Simulation summary

compound	space group	case	method	remark	result
Pt2S2SeTe	Cm	-	DFT (PBE)	-	density of states within about 0.4 eV of the Fermi level 0.250 states/eV per atom
NbW3Se5Te3	Cm	-	rev-vdW-DF2	doubtful	density of states within about 0.4 eV of the Fermi level 0.315 states/eV per atom
Ge3NbSe8	Pm-3m	at 4.5 GPa	RPBE	-	density of states within about 0.4 eV of the Fermi level 0.612 states/eV per atom
Ni8GeSi7	Cm	-	AM05	-	density of states within about 0.4 eV of the Fermi level 0.291 states/eV per atom
TaNbN2 (tantalum niobium nitride)	P-6	-	DFT (PBE)	-	density of states within about 0.4 eV of the Fermi level 0.134 states/eV per atom; shear modulus (Hill average) 175.2 GPa; Young's modulus (Hill average) 438.4 GPa; elastic constant C11 505.8 GPa; elastic constant C12 206.0 GPa; elastic constant C13 148.5 GPa
Sc3B5N8	P3m1	on the lattice of Al3B5N8	r2SCAN+SOC	-	density of states within about 0.4 eV of the Fermi level 0.261 states/eV per atom
CoPd3Cu2Sn6 intermetallic	P-3m1	-	DFT (PBE)	-	density of states within about 0.4 eV of the Fermi level 0.497 states/eV per atom
Ti3VO8 (titanium vanadium oxide)	P-4m2	+1.5% uniaxial strain along [001]	DFT-LDA	doubtful: the average over energy may be far from the value at the Fermi level itself, and can even change the other way	density of states within about 0.4 eV of the Fermi level 0.247 states/eV per atom; spin polarisation near the Fermi level 83.84 %
Mo2CrN3 (molybdenum chromium nitride)	Cmc2_1	-	r2SCAN meta-GGA	-	density of states within about 0.4 eV of the Fermi level 0.617 states/eV per atom
SrPbRu2O6 (strontium lead ruthenium oxide)	Pmn2_1	-	DFT (PBE)	-	density of states within about 0.4 eV of the Fermi level 0.529 states/eV per atom; spin polarisation near the Fermi level -30.11 %
CuIn5O8	F-43m	+1.5% uniaxial strain along [001]	PBEsol+U	-	density of states within about 0.4 eV of the Fermi level 0.138 states/eV per atom
Nb5MoC3O3	P3m1	on the lattice of Nb5MoC3N3	DFT (PBE)	-	density of states within about 0.4 eV of the Fermi level 0.473 states/eV per atom
Bi2PCl	P3m1	-	DFT-LDA	-	density of states within about 0.4 eV of the Fermi level 0.389 states/eV per atom
Co3NiSi8 (cobalt nickel silicide)	Cmmm	-1% uniaxial strain along [010]	DFT-LDA	-	density of states within about 0.4 eV of the Fermi level 0.262 states/eV per atom
NiPdRh4S8 (nickel palladium rhodium sulfide)	F-43m	at 1.5 GPa	DFT (PBE)	-	density of states within about 0.4 eV of the Fermi level 0.611 states/eV per atom
ferberite (FeWO4)	P2/c	spins alternating (001) planes	DFT (PBEsol)	doubtful	density of states within about 0.4 eV of the Fermi level 0.605 states/eV per atom